Sr$_2$NiFeO$_6$ (Fm$\bar{3}$m) by r2SCAN+U → average volume of strontium atoms by Bader partitioning 14.9 Å^3, average volume of nickel atoms by Bader partitioning 7.1 Å^3, average volume of iron atoms by Bader partitioning 6.4 Å^3, average volume of oxygen atoms by Bader partitioning 11.5 Å^3
Mg$_4$InGa$_2$ (R$\bar{3}$m) by r²SCAN → average volume of magnesium atoms by Bader partitioning 8.1 Å^3, average volume of indium atoms by Bader partitioning 32.3 Å^3, average volume of gallium atoms by Bader partitioning 42.6 Å^3
InNb$_6$Te$_8$ (P$\bar{6}$) by r²SCAN → average volume of indium atoms by Bader partitioning 30.5 Å^3, average volume of niobium atoms by Bader partitioning 16.2 Å^3, average volume of tellurium atoms by Bader partitioning 30.5 Å^3
MnMoB3 (Cmcm, no. 63) by r²SCAN → average volume of molybdenum atoms by Bader partitioning 11.2 Å^3, average volume of manganese atoms by Bader partitioning 9.1 Å^3, average volume of boron atoms by Bader partitioning 7.5 Å^3
Sc$_3$NiGa$_3$Sn$_2$ (P$\bar{6}$2m) by r²SCAN → average volume of scandium atoms by Bader partitioning 12.3 Å^3, average volume of nickel atoms by Bader partitioning 16.5 Å^3, average volume of gallium atoms by Bader partitioning 18.8 Å^3, average volume of tin atoms by Bader partitioning 31.0 Å^3
Sr2NiAuIn4 (Amm2) by r²SCAN → average volume of strontium atoms by Bader partitioning 20.2 Å^3, average volume of nickel atoms by Bader partitioning 19.4 Å^3, average volume of gold atoms by Bader partitioning 28.3 Å^3, average volume of indium atoms by Bader partitioning 27.6 Å^3
MnNb$_3$Te$_6$ (P6$_3$22) by r2SCAN+rVV10 → average volume of manganese atoms by Bader partitioning 12.8 Å^3, average volume of niobium atoms by Bader partitioning 16.3 Å^3, average volume of tellurium atoms by Bader partitioning 31.9 Å^3
Ba$_3$MgTaNbO$_9$ (P3m1) by r²SCAN → average volume of barium atoms by Bader partitioning 21.4 Å^3, average volume of magnesium atoms by Bader partitioning 4.7 Å^3, average volume of tantalum atoms by Bader partitioning 8.9 Å^3, average volume of niobium atoms by Bader partitioning 8.9 Å^3, average volume of oxygen atoms by Bader partitioning 13.2 Å^3